DFT results

compound, case, theory, remark, 0 K thermochemical threshold energy [eV]
the gas-phase ion-pair formation e⁻ + BiPh3 → BiPh2⁺ + Ph⁻ + e⁻, -, ωB97M-V//ωB97X-D3(BJ), not checked against measurements, 8.31
electron-induced dipolar dissociation of gaseous PbCl4 into Cl⁻ and PbCl3⁺, -, r2SCAN-D4//ωB97X-D3(BJ), not checked against measurements, 8.25
GaH(OH)⁻ formation through loss of neutral OH in DEA to gaseous GaH(OH)2, -, CCSD(T)//ωB97X-D3(BJ), not checked against measurements, 3.13
the gas-phase dissociative electron attachment e⁻ + CuCl(OH2) → Cu(OH2) + Cl⁻, -, B2GP-PLYP-D3(BJ)//ωB97X-D3(BJ), not checked against measurements, 1.20
the gas-phase dissociative electron attachment e⁻ + Co(OH)2 → Co(OH) + OH⁻, -, r2SCAN-D4//ωB97X-D3(BJ), not checked against measurements, 2.69
Cl-loss channel forming GaCl(NSi2H6)⁻ in DEA to gaseous GaCl2(NSi2H6), -, ωB97M-V//ωB97X-D3(BJ), not checked against measurements, 1.29
gas-phase dissociative electron attachment e⁻ + PhNO2 → Ph + NO2⁻, parent molecule: nitrobenzene, ωB97M-V//ωB97X-D3(BJ), not checked against measurements, 0.90
gas-phase dissociative electron attachment e⁻ + In(allyl)Me2 → In(allyl)Me⁻ + CH3, -, PBE0-D3(BJ)//ωB97X-D3(BJ), not checked against measurements; a structure keeps a stray imaginary mode, 0.99
gas-phase ion-pair formation e⁻ + Y(EtCp)2 → Y(EtCp)⁺ (rearranged) + EtCp⁻ + e⁻, -, ωB97M-V//ωB97X-D3(BJ), not checked against measurements, 7.70
the gas-phase dissociative electron attachment e⁻ + Ir(CO)(NO) → Ir(NO)⁻ + CO, -, CCSD(T)//ωB97X-D3(BJ), not checked against measurements; some of this molecule's thresholds have a large triples correction, 0.84
dissociative electron attachment to gas-phase NbO producing Nb⁻ and O, -, PBE0-D3(BJ)//ωB97X-D3(BJ), not checked against measurements; an atom's spin-orbit lowering may be too small, 6.84
O-loss channel forming WO(OH)⁻ in DEA to gaseous WO2(OH), -, CCSD(T)//ωB97X-D3(BJ), not checked against measurements; a ground state's spin is unsure, 5.73
gas-phase dissociative ionization e⁻ + EtPO3H2 → CH2P(O)(OH)2 + CH3⁺ + 2 e⁻, parent molecule: ethylphosphonic acid, B2GP-PLYP-D3(BJ)//ωB97X-D3(BJ), not checked against measurements, 13.54
gas-phase dissociative electron attachment e⁻ + SiH2(NMe2) → SiH2 + NMe2⁻, -, PBE0-D3(BJ)//ωB97X-D3(BJ), not checked against measurements, 2.67
electron-impact cracking of IrClBr2 gas to IrBr2⁺ + Cl + 2e⁻, -, B2GP-PLYP-D3(BJ)//ωB97X-D3(BJ), not checked against measurements; a ground state's spin is unsure, 12.12
electron-impact cracking of SiOCl(OH) gas to SiCl(OH)⁺ + O + 2e⁻, -, PBE0-D3(BJ)//ωB97X-D3(BJ), not checked against measurements, 14.68